Task: estimate the GGA-PBEsol result for RbPtO₆I in P312, #149 ((11-20)-plane biaxial strain: +1.6%, cell clamped out of plane).
Answer: computed band gap 1.89 eV

Task: estimate the r2SCAN+SOC result for the calcium yttrium scandium sulfide Ca₄YScS₆ in C2/m, #12 (same cell size and shape as Ca₄YScSe₆).
Answer: computed band gap 0.00 eV